{"compound": "tetragonal LaCu₂P₂", "space_group": "P4/nmm, No. 129", "system": "(100) face, t_film = 8.4 Å", "method": "LDA", "density of states within about 0.2 eV of the Fermi energy [states/eV per atom]": 0.223}